First-principles data

clean (1̄11) face of ZrO₂ in the monoclinic phase, surface Zr atom (bonded to 6 O, and to S of the adsorbate; 1.1 Å below the adsorbate-free surface's top heavy atom) beside intact adsorbed MeSH, adsorbed at a surface density of 0.75 × 10¹⁴ per cm²; HSE06 ΔSCF on r2SCAN+rVV10 geometries (remark: its lab check passed, but had no case like this; its calibration, in a metal, may not carry over; at best metastable, as a reacted form is lower; less sure for a transition metal in a compound); Zr 3d5/2 binding energy (referenced to the vacuum level of the adsorbate-free surface, calibrated to one measured line): 186.85 eV
fluorinated (1̄11) facet of m-HfO₂ (θ_F = 18.3 nm⁻²), Zr atom (bonded to 4 Cl, and to 3 F of the surface) of intact adsorbed ZrCl4, adsorbed at a surface density of 0.76 × 10¹⁴ per cm²; r2SCAN ΔSCF on r2SCAN+rVV10 geometries (remark: its lab check passed, but had no case like this; the surface is metastable, as it has a lower form; partly dissociated, with a bond stretched by over 18%; its calibration, in a metal, may not carry over; less sure for a transition metal in a compound); Zr 3d5/2 binding energy (referenced to the vacuum level of the adsorbate-free surface, calibrated to one measured line): 188.86 eV